r²SCAN predicts that Ti on Hf's site next to interstitial N in monoclinic HfO2 (P21/c) (charge +1) (remark: such values missed their lab check) has an initial-state O 1s binding-energy shift from the perfect crystal (one atom 1.5 Å from the defect's centre, the lower in value of 2 sorts there) of 2.48 eV, an initial-state O 1s binding-energy shift from the perfect crystal (one atom 1.5 Å from the defect's centre, the higher in value of 2 sorts there) of 2.59 eV, an initial-state O 1s binding-energy shift from the perfect crystal (one atom 2.2 Å from the defect's centre) of 0.23 eV, an initial-state O 1s binding-energy shift from the perfect crystal (one atom 2.3 Å from the defect's centre) of 0.33 eV, an initial-state O 1s binding-energy shift from the perfect crystal (one atom 2.4 Å from the defect's centre) of 0.23 eV and an initial-state O 1s binding-energy shift from the perfect crystal (one atom 2.8 Å from the defect's centre) of 0.35 eV.